short-circuited Mo(110)/wurtzite Al$_{0.67}$Sc$_{0.33}$N(0001)/Mo(110) capacitor, 8 cation planes thick, ordered alloy with zigzag chains of the minority cation, bcc Mo strained to the film, single domain
functional: r2SCAN+rVV10
remark: not checked against measurements
minor principal strain imposed on the electrode to fit the film (positive in tension): -4.3 %
upper principal value of the electrode's lattice-mismatch strain when fitted to the film (positive if stretched): 3.6 %

polar o-Hf$_{0.5}$Zr$_{0.5}$O$_2$(001) (space group Pca2_1) between HfN(001) electrodes in short circuit, single-domain ordered-alloy slab with 8 cation planes, rock-salt-structured HfN strained to match it, abrupt contacts, P = 0 for cubic fluorite
functional: r2SCAN+rVV10
remark: not checked against measurements
minor principal strain imposed on the electrode to fit the film (positive in tension): -0.2 %
upper principal value of the electrode's lattice-mismatch strain when fitted to the film (positive if stretched): 4.0 %

wurtzite ZnO(0001) capacitor with Hf(0001) electrodes under short-circuit boundary conditions, N = 8 cation planes, hexagonal close-packed Hf strained to the film, monodomain
functional: r2SCAN+rVV10
remark: not checked against measurements
minor principal strain imposed on the electrode to fit the film (positive in tension): 1.4 %
upper principal value of the electrode's lattice-mismatch strain when fitted to the film (positive if stretched): 1.4 %

a shorted capacitor of wurtzite Ga0.67Sc0.33N (0001) between Ta(110) electrodes, 8 cation planes thick, ordered alloy with zigzag chains of the rarer cation, bcc Ta strained to fit the film, single domain
functional: r2SCAN+rVV10
remark: not checked against measurements
minor principal strain imposed on the electrode to fit the film (positive in tension): 4.3 %
upper principal value of the electrode's lattice-mismatch strain when fitted to the film (positive if stretched): 6.4 %